We ran r²SCAN+rVV10 on B₂NP (space group #12) and found that its direction-averaged hole mass mh (harmonic mean) is 0.611 m_e.
When TaSbO₅ (space group #107) (pressure: 2.5 GPa) is calculated with r²SCAN (remark: doubtful), the direction-averaged hole mass mh (harmonic mean) is 1.440 m_e.